ordered Si₀.₄₃₇₅Ge₀.₅₆₂₅ (space group P3m1) (+2.4% uniaxial strain parallel to [0001]) was studied in DFT (PBEsol) (remark: without LO-TO splitting), where its top optical phonon equals 472 cm⁻¹.